{"compound": "α-cristobalite SiO₂(101) surface with 4.9 single silanol groups per nm²", "system": "band of the Si-O stretch of OH bonded to Si (mixed with the motion of the slab's own bonds; the higher in wavenumber of 2 such; one mode per cell) at the reacting site after the step O-Ru(C5H5)* + H2O → O-Ru(OH)* + CpH (earlier: RuCp2 binds at O-H and loses Cp as CpH), cell area 1.6 nm²", "method": "PBEsol", "remark": "such values missed their lab check in r2SCAN+rVV10; the product may have lower forms", "harmonic frequency [cm⁻¹]": 1017}